Simulation summary

crystal  space group  theory  ΔE$_{hull}$ [meV/atom]  cohesive energy [eV/atom]  density [g/cc]  energy of formation including the spin-orbit interaction [eV/atom]
NaCr$_2$PaO$_8$  I-4m2, #119  r2SCAN meta-GGA  76  5.60  5.14  -2.517